DFT results

An O atom (in Cl2HMoO2; bonded to H and Mo; donating an H bond to O) of the adsorbed product of the step O-MoOCl3* + H2O → O-MoOCl2(OH)* + HCl (earlier: MoOCl4 binds at O-H and loses Cl as HCl) on low-cristobalite SiO2 (101) facet terminated by single silanols at 4.9/nm² (surface concentration Γ = 0.61 nm⁻²) was studied in HSE06 ΔSCF on r2SCAN+rVV10 geometries (remark: not checked against measurements; the product may have lower forms), where its core-level O 1s binding-energy shift (relative to O bonded to Mo in gaseous MoOCl4) equals -1.70 eV.

Within HSE06 ΔSCF on r2SCAN geometries, O on the Se site complexed with P on the Se site in 2H-WSe2 (2H polytype, at the measured lattice, charge -1, atom: O with 3 W at 2.07 to 2.08 Å, part of the defect) (remark: such values missed their lab check) is found to have a core-level O 1s binding-energy shift (relative to O on Se's site at charge 0) of -0.49 eV.